{"formula": "Sr2CaV2O7", "sg": "Amm2", "xc": "DFT-HSE06", "remark": "doubtful: it includes the strain energy of another functional's geometry", "formation enthalpy [eV/atom]": -2.78}
{"formula": "tetragonal Cr8Ru", "sg": "I4/mmm, #139", "xc": "DFT-PBEsol", "formation enthalpy [eV/atom]": 0.05}